Computed values

crystal	case	method	remark	change in ionisation energy from the bare film (from the bulk band edge, mean of both faces) [eV]
unsupported (101) nanosheet comprising 5 cationic layers of t-HfO$_{2}$ (P42/nmc)	indexing cell 3.6 Å × 3.6 Å × 5.2 Å, HCl uptake of 3 per 45 Å² per side	one-shot HSE06 on r²SCAN+rVV10 orbitals and geometries	not checked against measurements; it may have no barrier to the lower form; some molecules are loosely bound and turn easily; sensitive to the arrangement of H; only metastable	0.84
free-standing (-111) slab of monoclinic (P21/c) ZrO$_{2}$ with 8 cation layers	H$_{2}$O coverage of 4 per 44 Å² on each side	one-shot HSE06 on r²SCAN+rVV10 orbitals and geometries	not checked against measurements; some molecules are loosely bound and turn easily; sensitive to the arrangement of H	-1.56
polar o-phase (Pca21) Hf$_{0.5}$Zr$_{0.5}$O$_{2}$ (111) film with 5 layers of metal ions and vacuum on both sides	spontaneous polarization along c, Hf and Zr on alternating atomic planes, positive surface decorated with F⁻ and negative surface with H⁺, each at 1 per 45 Å²	one-shot HSE06 on r²SCAN+rVV10 orbitals and geometries	not checked against measurements; sensitive to the arrangement of H	-0.29